Simulation summary

compound & space group & theory & largest acousto-optic figure of merit for longitudinal sound [10⁻¹⁵ s³/kg] & largest Brillouin figure n⁷p²/ρv [10⁻⁹ m² s/kg] & change of the mean refractive index with pressure [10⁻³ per GPa] & largest stress-optic coefficient [per TPa] \\
\hline
CaSc2O4 (calcium scandate) & Pnma & r²SCAN & 0.16 & 20.8 & 1.07 & 1.48 \\